First-principles data

An In atom (bonded to 5 O; 3.05 Å from the defect) at an O vacancy (charge +2; the missing O was bonded to 1 In, 1 Ga and 1 Zn; nearest metals In at 2.3 Å, Zn at 2.4 Å, Ga at 2.8 Å, In at 3.1 Å and Ga at 3.4 Å) in amorphous InGaZnO4 with a low mass density of 5.24 g cm⁻³ was studied in r²SCAN (remark: not checked against measurements; a learned potential made the glass; without the cell's charged background, about 0.2 eV higher per unit of positive charge; with the core hole its sign may differ), where its In 1s binding energy shift in the initial-state approximation, relative to the In mean in the pristine film equals 0.14 eV and its initial-state ΔBE(In 1s) vs. the same atom without the defect equals 0.18 eV.